Within DFT (r2SCAN), the (001) surface of BaCF in C2/m (ending in F over Ba, from the bulk band edges) is found to have an E_vac − E_CBM of 1.20 eV.
monoclinic TiAl2Ca3O8(1 0 -1) surface in P2_1 (CaAl-terminated, with O beneath, from the bulk band edges) was studied in hybrid DFT (HSE06), where its E_vac − E_CBM equals 1.16 eV.